Computed values

r²SCAN predicts that Mn3Co4Ge [P4/mmm] has a formation energy per atom of -0.20 eV/atom. rigid-ion Morse (force field) gives high-pressure clinoenstatite (MgSiO3) [C2/c] (+5.4% shear strain between [001] and [010]) a strain energy E_s of 7.014 meV/atom and a shear stress of 3.732 GPa. GGA-PBEsol predicts that MgMoF6 [P-31c] (remark: without LO-TO splitting) has a highest Γ-point phonon frequency of 659 cm⁻¹. SCAN+rVV10 predicts that Sn3AsO4F3 [R3] (remark: doubtful: it includes the strain energy of another functional's geometry) has a formation energy per atom of -1.82 eV/atom.